An O atom (neighbours Ga at 1.82 Å (which has 4 O), Zn at 1.94 Å (4 O), In at 2.07 Å (4 O); 3.28 Å from the defect) at an O vacancy (charge +1; the missing O was bonded to 2 In and 1 Ga; nearest metals Ga at 1.9 Å, In at 1.9 Å, In at 2.5 Å, Zn at 3.2 Å and In at 3.5 Å) in amorphous InGaZnO<sub>4</sub> with a low mass density of 5.53 g cm⁻³ was studied in LAK on r2SCAN geometries (remark: a learned potential made the glass; this form is never the stable one in HSE06), where its net s spin on the atom (in its PAW sphere) equals 0.004 electrons and its net p spin on the atom (in its PAW sphere) equals 0.049 electrons.